Computed values

| compound | symmetry | method | result |
|---|---|---|---|
| NaCuMnSe3 (sodium copper manganese selenide) | P21/m | r²SCAN | nearest neighbours (Cu–Se) 2.41 Å; nearest neighbours (Mn–Se) 2.53 Å; nearest neighbours (Na–Se) 3.06 Å |
| HfTaCo2H6 (hafnium tantalum cobalt hydride) | Amm2 | r²SCAN | nearest neighbours (Co–H) 1.61 Å; nearest neighbours (Ta–H) 2.00 Å; nearest neighbours (Hf–H) 2.12 Å |
| Mg5Ag5Ga2 | C2/m | r²SCAN | nearest neighbours (Ga–Ga) 2.76 Å; nearest neighbours (Mg–Ag) 2.81 Å |
| Mg6RhAg3 intermetallic | P21/m | r²SCAN | nearest neighbours (Mg–Rh) 2.66 Å; nearest neighbours (Mg–Ag) 2.74 Å; nearest neighbours (Mg–Mg) 2.88 Å |